{"compound": "PtNi3S6", "space_group": "R-3", "system": "R-3 order with 12% unlike pairs", "method": "hybrid DFT (HSE06)", "calculated energy gap [eV]": 0.0}